Within r²SCANh, SnPbBe2P4 (space group I-4, no. 82) is found to have an atomic volume of 20.2 Å³/atom. Zn4SeS3 (space group I-42m) was studied in r²SCAN+rVV10, where its atomic volume equals 20.1 Å³/atom. Cd3Y2Si (space group Pmc21, no. 26) was studied in r2SCAN, where its atomic volume equals 23.1 Å³/atom. Within r2SCAN, CeHfNi2 (space group Amm2) is found to have an atomic volume of 17.8 Å³/atom. Within r²SCAN+rVV10, filled Ti2Ni-type Cu2Zr4O is found to have an atomic volume of 16.3 Å³/atom. Within r2SCAN, Ca2AsBr (space group R-3m, no. 166) is found to have an atomic volume of 28.3 Å³/atom. Within r2SCAN, WCrO4 (space group C2/m, no. 12) is found to have an atomic volume of 10.4 Å³/atom. Within r2SCAN, GaCo3Mn2 (space group Cmmm, no. 65) is found to have an atomic volume of 11.8 Å³/atom. Within r2SCAN, HgCu2SiTe3Se (space group Cm, no. 8) is found to have an atomic volume of 26.6 Å³/atom. Ga3PdZr2 (space group Cm, no. 8) was studied in r2SCAN, where its atomic volume equals 17.5 Å³/atom. Within r²SCAN+rVV10, Bi3Nd10Te3 (space group P-62m, no. 189) is found to have an atomic volume of 30.6 Å³/atom. Within HSE06, Zn4MgO5 (space group P3m1, no. 156) is found to have an atomic volume of 11.9 Å³/atom.